When orthorhombic Ca3RhZn (Pmmn) is calculated with r2SCAN meta-GGA, the reflectance (450 nm) is 52 %, the reflectance (550 nm) is 53 %, the reflectance (633 nm) is 55 % and the reflectance (650 nm) is 56 %.
We ran r2SCAN meta-GGA on hexagonal Tm5Pt3 (P63/mcm) and found that its states at Fermi level with spin-orbit coupling is 0.80 per eV per atom.
When tetragonal La2RuIr3Si4 (P-4m2) is calculated with r2SCAN meta-GGA, the permittivity at 633 nm (ε1) is 1.3 and the permittivity at 633 nm (ε2) is 17.
We ran r2SCAN meta-GGA on monoclinic La6RhAg2C (P21/c) and found that its states at the Fermi level per eV per atom of its element (La 5d) is 1.17, its states at the Fermi level per eV per atom of its element (La 4f) is 0.099, its states at the Fermi level per eV per atom of its element (Rh 4d) is 0.20, its states at the Fermi level per eV per atom of its element (Ag 4d) is 0.054 and its states at the Fermi level per eV per atom of its element (C 2p) is 0.21.
We ran r2SCAN+U on monoclinic KLi2MoF6 (C2) and found that its electron mass (at 2° from [10−1]) is 0.64 m_e, its electron mass (at 21° from the normal to the ab plane) is 0.65 m_e and its electron mass (along b) is 0.66 m_e.
When tetragonal SrCoPdGe2 (I-4m2) is calculated with r2SCAN meta-GGA, the plasma frequency is 3.22 eV, the rms Fermi velocity is 4.53 ×10⁵ m/s, the resistivity times mean free path is 22.4 ×10⁻¹⁶ Ω m², the lowest plasma frequency is 3.05 eV, the highest plasma frequency is 3.30 eV and the resistivity times mean free path along best axis is 21.1 ×10⁻¹⁶ Ω m².
When hexagonal Zr3NiRhAuZn3 (P-6) is calculated with r2SCAN meta-GGA, the resistivity times mean free path along worst axis is 29.1 ×10⁻¹⁶ Ω m².
We ran r2SCAN meta-GGA on tetragonal SrCoN (P42/mmc) and found that its states at the Fermi level per eV per atom of its element (Sr 4d) is 0.008, its states at the Fermi level per eV per atom of its element (Co 3d) is 0.15 and its states at the Fermi level per eV per atom of its element (N 2p) is 0.004.
We ran r2SCAN meta-GGA on hexagonal La8S (P-62m) and found that its formation energy is -0.46 eV/atom.
We ran r2SCAN meta-GGA on trigonal TiNbC (P3m1) and found that its interband ε2 (3 eV) is 15 and its interband ε2 (5 eV) is 11.
When rhombohedral Ca3Au8Sn (R3m) is calculated with r2SCAN meta-GGA, the colour CIELAB (L*) is 81, the colour CIELAB (a*) is 4, the colour CIELAB (b*) is 4 and the colour CIELAB (C*) is 5.
When rhombohedral ScMnZn17 (R3m) is calculated with r2SCAN meta-GGA, the resistivity times mean free path along worst axis is 21.5 ×10⁻¹⁶ Ω m² and the spin polarisation of current is -5 %.
We ran r2SCAN+rVV10 on triclinic NaAu(CN3S2)2·3H2O (P-1) and found that its nearest neighbours (Na–O) is 2.39 Å.
We ran r2SCAN+rVV10 on rhombohedral Y2BiS (R-3m) and found that its volume is 25.7 Å³/atom.
When rhombohedral CaCo(SeO4)2 (R-3) is calculated with r2SCAN+U, the electron density of states mass is 0.31 m_e, the effective density of conduction states at 300 K is 4.4e+18 per cm³, the distance to the next conduction band of its spin is 0.51 eV, the distance to the conduction bottom of the other spin is 0.09 eV, the hole mass is 5.3 m_e and the hole density of states mass is 8.9 m_e.
When tetragonal V3MoRu2 (P4/mmm) is calculated with r2SCAN meta-GGA, the magnetisation is 0.096 T and the spin polarisation at Fermi level is 52 %.